Simulation summary

Compound & Space group & System & Functional & Remark & Formation energy E_f [eV] \\
\hline
ordered GaTe₀.₁₂₅Se₀.₆₂₅S₀.₂₅ & P3m1 & neutral Ga monovacancy (site 5 of 8), 48-atom cell, from the pure elements & MACE-MPA-0+D3(BJ) (machine-learned potential) & doubtful & 2.09 \\
Nb2Mn3Pt & R-3m & neutral Mn-on-Nb antisite, 24-atom cell, from the pure elements & PET-OMat-S (machine-learned potential) & - & 1.05 \\
Pt₂La₃ & R3̄ & neutral La monovacancy (5-fold site), 30-atom cell, La-rich & PBEsol & doubtful: a label or description may not fit the structure that was computed & 0.99 \\
BiAuSrSe₃ & P2₁/m & neutral Sr-on-Bi antisite defect, 24-atom cell, from the pure elements & r²SCAN+SOC & doubtful: it includes the strain energy of another functional's geometry & -3.38 \\
SnSi₂ & Pm & neutral Sn monovacancy (site 1 of 4), 24-atom cell, Sn-rich & HSE06 & doubtful: it includes the strain energy of another functional's geometry & 2.47 \\
Au₂PdHf & Pmmn & neutral Au monovacancy, 32-atom cell, from the pure elements & r²SCAN+rVV10+SOC & doubtful: it includes the strain energy of another functional's geometry & 2.00 \\
Cu₂Y₂Mg & P4/mbm & neutral Mg monovacancy, 30-atom cell, from the pure elements & r²SCAN+D3(BJ)-ATM & - & 1.71 \\
In₅AgMg₄ & P4/mmm & neutral Mg-on-In antisite defect (site 1 of 3), 40-atom cell, from the pure elements & r2SCAN & - & 0.20 \\
Ga₂RaSiSe₆ & P1 & neutral interstitial Se, 30-atom cell, from the pure elements & r2SCAN & - & 1.67 \\
Pd₃Zr & Pm3̄m & neutral Pd-on-Zr antisite defect, 32-atom cell, Pd-rich & PET-OMat-S (machine-learned potential) & - & -1.15 \\
ordered Mg₀.₃₇₅Cd₀.₅Zn₀.₁₂₅O & Pmm2 & neutral O monovacancy (next to 1 Cd and 5 Mg), 32-atom cell, from the pure elements & N12 & doubtful: it includes the strain energy of another functional's geometry & 4.48 \\
GaIr₆Ru & P4/mmm & neutral Ru monovacancy, 32-atom cell, from the pure elements & MS1 & doubtful: it includes the strain energy of another functional's geometry & 3.27 \\